Simulation summary

formula; case; functional; remark; result
amorphous HfO2 with 6.7 OH per nm²; "reaction O-H* + Hf(NO3)4 → O-Hf(NO3)3* + HNO3 at a full inhibitor layer of acetic acid (bound by AcOH + OH* → C2H3O2* + H2O; 6.7 per nm²), less one molecule per cell,, 1.19 nm² cell"; rev-vdW-DF2//r2SCAN+rVV10; "not checked against measurements; a surface atom is drawn up, over an unknown barrier; one patch of a glass that a learned potential made"; "energy of the adsorbed products relative to the separated reactants -0.43 eV; reaction energy including product desorption, relative to the separated reactants -0.12 eV"
amorphous MoO3 with 4.1 OH per nm² (a model of molybdenum's native oxide), carrying the product of O-H* + MoO2(acac)2 → O-MoO2(acac)* + Hacac; reaction MoO2(acac)* + H2 → (MoO2(acac)·H2)* (with its H-H bond parted), cell footprint 1.46 nm²; optB88-vdW//r2SCAN+rVV10; "not checked against measurements; one patch of a glass that a learned potential made; the precursor's own reaction is doubtful"; energy of the adsorbed products relative to the separated reactants 0.04 eV
amorphous Si3N4 with F and NH surface densities of 4.3 and 4.3 nm⁻², respectively; "reaction Hf(MeCp)2Me(OMe) → Hf(MeCp)2(OMe)* + Me* (opening one of the surface's Si-N bonds; Hf(MeCp)2Me(OMe) = methoxo(methyl)bis(methylcyclopentadienyl)hafnium), cell footprint 1.16 nm²"; rev-vdW-DF2//r2SCAN+rVV10; "not checked against measurements; its edge-sharing tetrahedra may be unusually reactive; one patch of a glass that a learned potential made; the slab has a lower form"; energy of the adsorbed products relative to the separated reactants -1.12 eV
bare Cu(100); reaction RuO4 → RuO3* + O*, 1.01 nm² cell; optB88-vdW//r2SCAN+rVV10; "not checked against measurements; the path was followed in a higher electronic state"; reaction energy to the adsorbed products relative to the separated reactants (annealed surface) -3.24 eV
clean ruthenium (0001) surface; "reaction HfCl4 → HfCl3* + Cl* at a full inhibitor layer of acetone (bound by acetone → C3H5O* + ½ H2; 4.4 per nm²), cell footprint 1.57 nm²"; rev-vdW-DF2//r2SCAN+rVV10; "not checked against measurements; the inhibitors move aside, over an unknown barrier"; energy of the adsorbed products relative to the separated reactants -1.05 eV
methylated a-SiO2 slab modeling SiOCH, bearing 2.8 Si-CH3 groups and 1.4 OH groups per nm²; "reaction C7H5O2* + H* → C6H6 + CO2* at a full inhibitor layer of benzoic acid (bound by PhCOOH + OH* → C7H5O2* + H2O; 0.7 per nm²), cell footprint 1.45 nm²"; ωB97M-V//r2SCAN+rVV10; "r2SCAN+rVV10 missed its lab check on layers' densities and losses; one patch of a glass that a learned potential made; the slab may have a lower form"; reaction energy to the separated products 2.46 eV
SiC (4H polytype, (0001) surface, one OH bound to each top Si); reaction O-H* + Hf(OtBu)4 → O-Hf(OtBu)3* + tBuOH (Hf(OtBu)4 = tetrakis(tert-butoxo)hafnium), cell footprint 1.80 nm²; optB88-vdW//r2SCAN+rVV10; "not checked against measurements; on the hexagonally stacked one of this polytype's two terraces; the gaseous product is hardly bound there"; energy of the adsorbed products relative to the separated reactants -1.57 eV
dimerized Si(100)-(2×1) slab bearing one NH2 per dimer along one side of the row and one H per dimer along the other; reaction N-H* + Ru(dmbd)(CO)3 → N-Ru(CO)3(dmbd·H)* (Ru(dmbd)(CO)3 = tricarbonyl(2,3-dimethylbutadiene)ruthenium), cell footprint 1.18 nm²; r2SCAN+rVV10; not checked against measurements; energy of the adsorbed products relative to the separated reactants 0.56 eV
clean molybdenum (110) surface; "reaction MoO2Cl2 → MoOCl2* + O* at a full inhibitor layer of hexanethiol (bound by HexSH → C6H13S* + ½ H2; 5.9 per nm²), less one molecule per cell,, cell footprint 1.54 nm²"; r2SCAN+rVV10; "not checked against measurements; the inhibitors move aside, over an unknown barrier; the reference layer relaxed to a lower form"; energy of the adsorbed products relative to the separated reactants -3.99 eV
clean tungsten (110) surface; "reaction Mo(NtBu)2(NMe2)2 → Mo(NtBu)(NMe2)2* + NtBu* (Mo(NtBu)2(NMe2)2 = bis(tert-butylimido)bis(dimethylamido)molybdenum) at a full inhibitor layer of aniline (bound by aniline → C6H6N* + ½ H2; 2.7 per nm²), less one molecule per cell,, cell footprint 1.48 nm²"; r2SCAN+rVV10; not checked against measurements; energy of the adsorbed products relative to the separated reactants -1.67 eV
amorphous Al2O3 surface with an OH density of 7.2 nm⁻²; reaction O-H* + SiHCl3 → O-SiHCl2* + HCl, cell footprint 1.11 nm²; HSE06-D3(BJ)//r2SCAN+rVV10; "not checked against measurements; one patch of a glass that a learned potential made; other bonds change too; the slab has a lower form"; energy of the adsorbed products relative to the separated reactants -1.54 eV
clean (100) surface of TiN; "reaction Mo(CO)6 → Mo(CO)5* + CO* at a full inhibitor layer of 1,3-dimethylimidazol-2-ylidene (bound by IMe → C5H7N2* + ½ H2; 3.4 per nm²), less one molecule per cell,, cell footprint 1.78 nm²"; r2SCAN+rVV10; not checked against measurements; energy of the adsorbed products relative to the separated reactants -1.01 eV
H-covered Si0.5Ge0.5(100)-(2×1) in which both atoms of every dimer carry one H each; reaction Ge-H* + B2H6 → Ge-B2H5* + H2, cell footprint 1.22 nm²; ωB97M-V//r2SCAN+rVV10 with a CCSD(T) cluster correction; "not checked against measurements; one random arrangement of the alloy; other bonds change too"; "energy of the adsorbed products relative to the separated reactants -0.08 eV; reaction energy including product desorption, relative to the separated reactants -0.02 eV; E_des of the gaseous product 0.06 eV"
hydroxylated monoclinic ZrO2(-111) with 4.5 bridging OH nm⁻²; reaction O-H* + Mo(cht)(CO)3 → O-Mo(CO)3(cht·H)* (Mo(cht)(CO)3 = tricarbonyl(cycloheptatriene)molybdenum), cell footprint 1.33 nm²; HSE06-D3(BJ)//r2SCAN+rVV10; not checked against measurements; energy of the adsorbed products relative to the separated reactants -0.81 eV
model ruthenium native oxide, disordered RuO2 on Ru(0001), OH density 3.8 per nm²; reaction O-H* + HfCp(OMe)3 → O-Hf(OMe)3* + CpH (HfCp(OMe)3 = (cyclopentadienyl)trimethoxohafnium), cell footprint 1.57 nm²; RPBE//r2SCAN+rVV10; "not checked against measurements; its electronic state is in doubt; one patch of a glass that a learned potential made; other bonds change too"; "reaction energy including product desorption, relative to the separated reactants 0.97 eV; E_des of the gaseous product -0.48 eV"
amorphous Ta2O5 with 4.7 OH per nm², carrying the product of O-H* + Ru(acac)3 → O-Ru(acac)2* + Hacac; reaction Ru(acac)2* + H2 → RuH(acac)* + Hacac, 1.27 nm² cell; optB88-vdW//r2SCAN+rVV10; "not checked against measurements; a structure isn't fully relaxed; one patch of a glass that a learned potential made; the slab has a lower form"; "energy of the adsorbed products relative to the separated reactants 0.65 eV; reaction energy including product desorption, relative to the separated reactants 1.38 eV"
bare Pt(111); "reaction C4H9S* → C4H9* + S* at a full inhibitor layer of butanethiol (bound by BuSH → C4H9S* + ½ H2; 5.4 per nm²), 1.67 nm² cell"; RPBE//r2SCAN+rVV10; "r2SCAN+rVV10 missed its lab check on layers' densities and losses; the products may lie far above their lowest places; the reference surface relaxed to a lower form"; reaction energy to the adsorbed products 0.39 eV
clean (001) surface of C54-type TiSi2; "reaction C2H3O2* + H2 → AcOH + H* at a full inhibitor layer of acetic acid (bound by AcOH → C2H3O2* + H*; 3.2 per nm²), cell footprint 1.57 nm²"; r2SCAN+rVV10; "this method missed its lab check on layers' densities and losses; other bonds change too; the slab has a lower form"; "energy of the adsorbed products relative to the separated reactants 0.64 eV; reaction energy including product desorption, relative to the separated reactants 1.59 eV; E_des of the gaseous product 0.96 eV"
(0001) surface of wurtzite CoO bearing 5.7 bridging OH groups per square nanometre, representing cobalt native oxide; reaction Mo(cht)(CO)3 → Mo(cht)(CO)2* + CO (Mo(cht)(CO)3 = tricarbonyl(cycloheptatriene)molybdenum), cell footprint 1.40 nm²; HSE06-D3(BJ)//r2SCAN+rVV10; not checked against measurements; "energy of the adsorbed products relative to the separated reactants 0.63 eV; reaction energy including product desorption, relative to the separated reactants 1.17 eV; ΔEr for non-interacting reactants going to non-interacting products, with the surface annealed 0.22 eV; E_des of the gaseous product 0.54 eV"
bare Co(0001); "reaction [C4H9O3P]H* + MoO2Cl2 → [C4H9O3P]MoOCl2(OH)* at a full inhibitor layer of butylphosphonic acid (bound by BuPO3H2 → PC4H10O3* + ½ H2; 5.4 per nm²), less one molecule per cell,, 1.47 nm² cell"; optB88-vdW//r2SCAN+rVV10; not checked against measurements; energy of the adsorbed products relative to the separated reactants -1.15 eV
amorphous WO3, OH coverage 4.1 nm⁻² (native WOx model); reaction Mo(NMe2)4 → Mo(NMe2)3* + NMe2* (Mo(NMe2)4 = tetrakis(dimethylamido)molybdenum), cell footprint 1.46 nm²; r2SCAN+rVV10; "not checked against measurements; one patch of a glass that a learned potential made"; energy of the adsorbed products relative to the separated reactants -2.12 eV
clean NiSi(010) (Pnma setting, b the shortest axis); "reaction HfCp(NMe2)3 → Hf(C5H5)(NMe2)2* + NMe2* (with further changes of bonds; HfCp(NMe2)3 = (cyclopentadienyl)tris(dimethylamido)hafnium), cell footprint 1.13 nm²"; RPBE//r2SCAN+rVV10; "not checked against measurements; other bonds change too; the slab has a lower form"; energy of the adsorbed products relative to the separated reactants 1.75 eV
2×1-reconstructed Ge(100) with both atoms of each dimer terminated by one H apiece; reaction AsH3 → AsH2* + H*, cell footprint 1.28 nm²; optB88-vdW//r2SCAN+rVV10; not checked against measurements; energy of the adsorbed products relative to the separated reactants 0.31 eV